[r²SCAN+SOC] NbAgCo₃Ni (space group R3m, no. 160): theoretical band gap Eg = 0.00 eV
[r²SCAN+D3(BJ)+SOC] Sc₄Zr (space group I4/m, no. 87): theoretical band gap Eg = 0.00 eV
[DFT-PBEsol] Sn₄SSeTe₂ (space group R3̄m, no. 166), keeping the Pb₄SSeTe₂ lattice: theoretical band gap Eg = 0.00 eV
[PBEsol+DMFT] ZrTiPt (space group Imma, no. 74): theoretical band gap Eg = 0.00 eV
[DFT (LDA)] In3AlNP3 (space group Cm): theoretical band gap Eg = 0.00 eV
[LDA (VWN)] Cu₂AuIn (space group P4/mmm, no. 123): theoretical band gap Eg = 0.00 eV
[hybrid DFT (HSE06)] ZrNbAl₄ (space group F4̄3m, no. 216), +1% equibiaxial strain in (001): theoretical band gap Eg = 0.00 eV
[GAM] InAs (space group Pa3̄, no. 205): theoretical band gap Eg = 0.00 eV [observed: InAs (phase not stated): band gap = 0.36 eV (300 K, thermal band gap)]
[PBEsol0] Al8PAs6Sb (space group R3m): theoretical band gap Eg = 1.57 eV
[hybrid DFT (HSE06)] La₄Cd₃Ga (space group R3̄m, no. 166): theoretical band gap Eg = 0.00 eV
[DFT (r2SCAN)] InGa5Sb6 (space group P3m1) (remark: doubtful: the gap is so narrow that the bands may be crossed or inverted): theoretical band gap Eg = 0.06 eV
[hybrid DFT (HSE06)] Ag3Ga (space group Pm-3m): theoretical band gap Eg = 0.00 eV
[hybrid DFT (HSE06)] FeSi (space group Pm3̄m, no. 221), +1% equibiaxial strain in (110): theoretical band gap Eg = 0.00 eV [observed: unstrained FeSi (cubic, P213): band gap = 0.06 eV (approximate, below 100 K; gap closes at higher temperature)]
[SCAN] TiIrAl₅ (space group P4/mmm, no. 123): theoretical band gap Eg = 0.00 eV
[hybrid DFT (HSE06)] In3AlSb4 (space group P-43m): theoretical band gap Eg = 0.78 eV
[r²SCAN+D4] Mg2Cd2SSe3 (space group P3m1): theoretical band gap Eg = 1.82 eV
[HISS] Hf₃TiCN₃ (space group Pmm2, no. 25), keeping the Hf₃ZrCN₃ lattice: theoretical band gap Eg = 0.00 eV
[DFT (r2SCAN)] BaAuGe₃ (space group I4mm, no. 107): theoretical band gap Eg = 0.00 eV
[B1WC] monoclinic NiWO₄, +1.5% equibiaxial strain in (010) (remark: not the ground state): theoretical band gap Eg = 2.95 eV [observed: unstrained NiWO4 (wolframite, P2/c): band gap = 2.97 eV]
[hybrid DFT (HSE06)] Co2Ni3Ag (space group P4/mmm), -1.5% biaxial strain in the (001) plane: theoretical band gap Eg = 0.00 eV
[hybrid DFT (HSE06)] YMgAl (space group P6̄2m, no. 189): theoretical band gap Eg = 0.00 eV
[rVV10] ZrMoSe₃Te (space group P3m1, no. 156), sheared by +1.5% between the [11̄00] and [0001] axes: theoretical band gap Eg = 0.00 eV
[hybrid DFT (HSE06)] ScZrO (space group P4/nmm, no. 129): theoretical band gap Eg = 0.00 eV
[r²SCAN+D4] CuSbS₄ (space group C2/c, no. 15): theoretical band gap Eg = 0.94 eV